Calculated properties

We ran HSE on Fe2Pt [P-3m1] (at 5 GPa) and found that its magnetization M is 2.33 μ_B/atom.